Calculated properties

Task: estimate the r2SCAN+rVV10 result for Fm-3m Co(110) on P21/m HfS3(001) (remark: this method failed a lab check: work of separation).
Answer: work of separation per unit area 1.84 J/m^2